DD-RSH-CAM predicts that KTlO in R-3m has a computed E$_g$ (direct) of 2.918 eV.
DFT-r2SCAN gives Ti3C2N in P-3m1 (remark: without LO-TO splitting) a highest phonon wavenumber at q = 0 (without LO–TO splitting) of 703 cm^-1.
DFT-PBEsol gives Cd2Zn2S3Se in Cmm2 an effective mass of electrons of 0.12 m_e.
EAM (force field) gives Ta$_4$CuAu$_2$ in Cmmm (at the lattice parameters of Ta$_4$CuNi$_2$) a lowest q = 0 optical phonon frequency ν$_{opt}$ (minus sign if imaginary) of 56.24 cm^-1.
DFT-HSE06 predicts that CsKLi$_2$ZrTe$_4$ in P2 has a computed E$_g$ (direct) of 2.472 eV, a directionally averaged hole effective mass (harmonic mean) of 0.708 m_e, a Voigt–Reuss–Hill shear modulus of 5.88 GPa, a polycrystalline Young's modulus (Hill) of 15.10 GPa, a ν$_{VRH}$ of 0.284 and an aggregate compressional wave velocity V$_P$ of 2.240 km/s.
r2SCAN+rVV10 predicts that La2AgAl7 in P4mm has a V/N of 20.9 A^3/atom.
DFT-PBEsol predicts that Sn2Cd2Se3Te in Pm has a calculated density of 5.533 g/cm3, an average distance from each atom to its closest neighbor of 2.772 Å, a lattice constant a of 6.093 Å, a unit-cell edge length b of 4.868 Å, a unit-cell edge length c of 8.365 Å and a β (conventional cell) of 90.03 degrees.
PET-MAD-S 1.6+D3(BJ) (machine-learned potential) gives Mg$_3$SeTe$_2$ in I-4m2 a Voigt–Reuss–Hill shear modulus of 14.84 GPa, a polycrystalline Young's modulus (Hill) of 39.66 GPa, a C$_{11}$ of 64.18 GPa, a C$_{12}$ of 22.08 GPa, a C$_{13}$ of 34.58 GPa and a C$_{33}$ of 52.22 GPa.